DFT results

compound & case & theory & remark & ⁶⁷Zn quadrupolar coupling constant C_Q [MHz] & asymmetry parameter of the nuclear quadrupole interaction \\
\hline
low-density amorphous structure of InGaZnO$_{4}$ at 4.75 grams per cubic centimetre & Zn atom (bonded to 4 O; 3.92 Å from the defect) at an O vacancy (charge +2; the missing O was bonded to 1 In and 3 Zn; nearest metals In at 2.0 Å, Zn at 2.0 Å, Zn at 2.3 Å, Zn at 3.1 Å and Zn at 3.2 Å) & r²SCAN & such values missed their lab check; a learned potential made the glass & 39.0 & 0.52 \\